Simulation summary

When the reaction AsH2* → AsH* + H* (decomposition of an adsorbed fragment; the group's H moves to a surface P atom that is three or more bonds from its site, and its As atom bonds to a surface P atom that is three or more bonds from its site) at two bonded surface atoms (Ga-AsH2 and P-H) on otherwise clean GaP(110) (1.25 nm² cell) is calculated with r2SCAN+rVV10 (remark: the saddle may be that of another motion; charges from the smooth valence density), the Bader charge of the reacting As atom at the transition state is -0.26 e and the Bader charge of the reacting H atom at the transition state is -0.32 e.
We ran r2SCAN+rVV10 on the reaction Bi(CH3)3(g) → Bi(CH3)2* + CH3* (dissociative adsorption; Bi(CH3)2 goes to the As atom and CH3 to the Ga atom) at two bonded surface atoms (bare Ga and bare As) on clean GaAs(110) (1.35 nm² cell) and found that its Bader charge of the reacting As atom at the transition state is -0.78 e, its Bader charge of the reacting Ga atom at the transition state is 0.86 e, its Bader charge of the reacting Bi atom at the transition state is 1.16 e and its Bader charge of the reacting C atom at the transition state is -0.48 e.